Calculated properties

Within EAM (force field), Fe2PtNi9 in P4/mmm is found to have a bulk modulus of 176 GPa.
Within PET-OMat-S (machine-learned potential), tetragonal Zr4CoNi in I422 is found to have a bulk modulus of 106 GPa.
orthorhombic LaCu4In in Cmmm was studied in PET-OMat-S (machine-learned potential), where its bulk modulus equals 84 GPa.
Within GFN1-xTB (tight binding), cubic Be3HgSe4 in P-43m is found to have a bulk modulus of 74 GPa.
Within PET-MAD-S 1.6 (machine-learned potential), rhombohedral Al13P2 in R-3m is found to have a bulk modulus of 54 GPa.
Within MACE-MPA-0 (machine-learned potential), V4Fe2NiPtSn4 in I-4 is found to have a bulk modulus of 130 GPa.
tetragonal Mn3Co4Pt in P-4m2 was studied in SevenNet-0 (machine-learned potential), where its bulk modulus equals 123 GPa.
Within SevenNet-l3i5 (machine-learned potential), Hf3Si2 in P4/mbm is found to have a bulk modulus of 140 GPa.